First-principles data

When SrAg6Al4Ge2O12 (space group C2/m) is calculated with r²SCAN, the least plasma energy over polarisations is 0.01 eV, the ratio of the second-greatest to the greatest of the three principal plasma energies is 1, the share of sunlight that a flat surface absorbs is 51 %, the transmittance of daylight through a film 10 nm thick is 98 %, the plasmonic quality −ε1/ε2 at 633 nm is 0.00 and the reflectance at 633 nm is 59 %. We ran r2SCAN+D4 on 1T-TiSe2 and found that its least plasma energy over polarisations is 0.53 eV, its ratio of the second-greatest to the greatest of the three principal plasma energies is 1, its share of sunlight that a flat surface absorbs is 58 %, its plasmonic quality −ε1/ε2 at 633 nm is 0.24, its reflectance at 633 nm is 49 % and its contrast of the reflectance between polarisations at 633 nm is 33 points. We ran r²SCAN on Mg8Ti3TaCO7N4 (space group P3m1) and found that its least plasma energy over polarisations is 0.00 eV, its ratio of the second-greatest to the greatest of the three principal plasma energies is 1, its share of sunlight that a flat surface absorbs is 57 %, its transmittance of daylight through a film 200 nm thick is 8 %, its plasmonic quality −ε1/ε2 at 555 nm is 0.00 and its reflectance at 555 nm is 9 %. When tetragonal KSrBi2O6 (space group I-42m) is calculated with r²SCAN, the least plasma energy over polarisations is 3.40 eV, the ratio of the second-greatest to the greatest of the three principal plasma energies is 0.88, the share of sunlight that a flat surface absorbs is 62 %, the transmittance of daylight through a film 10 nm thick is 79 %, the plasmonic quality −ε1/ε2 at 633 nm is 0.00 and the reflectance at 633 nm is 10 %. We ran r2SCAN+rVV10 on orthorhombic Er3AsSeS (space group Imm2) and found that its least plasma energy over polarisations is 4.81 eV, its ratio of the second-greatest to the greatest of the three principal plasma energies is 0.94, its share of sunlight that a flat surface absorbs is 41 %, its transmittance of daylight through a film 10 nm thick is 83 %, its plasmonic quality −ε1/ε2 at 633 nm is 1.06 and its reflectance at 633 nm is 49 %. We ran r²SCAN on orthorhombic CaBi3O7 (space group Pnma) and found that its least plasma energy over polarisations is 0.24 eV, its ratio of the second-greatest to the greatest of the three principal plasma energies is 0.61, its share of sunlight that a flat surface absorbs is 79 %, its transmittance of daylight through a film 10 nm thick is 75 %, its plasmonic quality −ε1/ε2 at 633 nm is 0.00 and its reflectance at 633 nm is 19 %. When Li3Ti4O8 (space group P-4m2) (wavelength: 555, thickness: 200) is calculated with r²SCAN, the least plasma energy over polarisations is 0.81 eV, the ratio of the second-greatest to the greatest of the three principal plasma energies is 0.51, the width of the clear window above the lowest plasmon is 2.13 eV, the reflectance at 555 nm is 9 %, the plasmonic quality −ε1/ε2 at 555 nm is 0.00 and the lightness L* is 47. When monoclinic Y2Sc3O7 (space group C2/m) is calculated with r²SCAN, the least plasma energy over polarisations is 1.10 eV, the ratio of the second-greatest to the greatest of the three principal plasma energies is 0.49, the share of sunlight that a flat surface absorbs is 73 %, the transmittance of daylight through a film 10 nm thick is 93 %, the plasmonic quality −ε1/ε2 at 633 nm is 0.00 and the reflectance at 633 nm is 16 %.